Calculated properties

crystal	case	theory	work function [eV]
Sc3SiSe	thin film exposing the (100) face, ≈15-Å-thick layer with the outermost Sc substituted by Y, indices in the ordered crystal's lattice basis	PBEsol	2.89